First-principles data

| Compound | Space group | Case | Functional | Remark | Result |
|---|---|---|---|---|---|
| near-interface oxygen vacancy at the Al$_{2}$O$_{3}$/In$_{0.5}$Ga$_{0.5}$As(001) interface with cation termination | - | 0.8 Å into the amorphous Al2O3 from interface 2, the lower cation-terminated (001) face of In0.5Ga0.5As against Al2O3, at a site bonded to 1 Al + 1 Ga + 1 In | DFT-HSE06 | one site in one model; this method missed its lab check | one third of the trace of the 115In hyperfine tensor A, atom with the most spin, charge state +1 2478.4 MHz |
| [Zn(HO$_{2}$)$_{2}$(H$_{2}$O)$_{3}$](aq) + HO$_{2}$⁻(aq) ⇌ [Zn(HO$_{2}$)$_{3}$(H$_{2}$O)$_{2}$]⁻(aq) + H$_{2}$O | - | ligand, in any protonation state: peroxide | r2SCAN-D4/SMD//B3LYP-D4 with 12 explicit outer waters | the same calculation in ωB97M-V/SMD missed its lab check; the method's mean absolute error on like measurements is 1.9 log units | log₁₀ K$_{bind}$ (25 °C) -1.7 |
| (0001)-oriented fluorinated wurtzite ZnO with 5.6 × 10¹⁴ bridging F/cm², after replacement of 2.8 × 10¹⁴ O/cm² with 2 F per O atom | - | 1.08 nm² surface cell | RPBE//r2SCAN+rVV10 | a rebuilt layer, which a real surface needn't reach; the polar slab has an unscreened field | surface-modification-induced change in vacuum level relative to the electrostatic potential at the slab center 0.48 eV |
| single gas-phase pair of neutral Y and Pd atoms | - | lowest state found, E(AB) − E(A) − E(B) | scalar-relativistic r2SCAN | not checked against measurements | pair potential V(r) at r = 2.2 Å -3.407 eV |
| h-boron nitride | - | $\mathrm{H_{i}}$-$\mathrm{H_{i}}$, at the measured lattice, charge +1, spin 1/2, about Cs symmetry, nucleus: B with 1 H at 1.34 Å and 3 N at 1.46 to 1.56 Å, 1.34 Å from the atom with the most spin | r2SCAN on HSE06 geometries | this charge is never the stable one | ¹¹B nuclear quadrupole coupling eQV_zz/h -1.47 MHz; N↑ − N↓ in the atom's Voronoi cell 0.043 electrons |
| monoclinic hafnium(IV) oxide | P2$_{1}$/c | $\mathrm{As_{Hf}}$, total magnetic moment 1 μB for q = 0 and 0 μB for q = -1 | HISS | one charge is never the lowest (negative U); such values missed their lab check | vertical optical emission energy, conduction band to defect, charge 0 before capture 2.83 eV; vertical photoionization energy for electron emission from charge state -1 5.35 eV |
| MoBr adsorbate on Mo(321) | - | - | rev-vdW-DF2 | this method missed its lab check; some starts fell apart, so it may be short-lived | formation energy E$_{f}$ with respect to solid molybdenum and gaseous HBr and H$_{2}$ -2.03 eV |
| the gas-phase dissociative ionization e⁻ + CuCl(CO) → CuCl⁺ + CO + 2 e⁻ | - | - | PBE0-D3(BJ)//ωB97X-D3(BJ) | not checked against measurements | thermodynamic threshold (T = 0 K) 11.77 eV |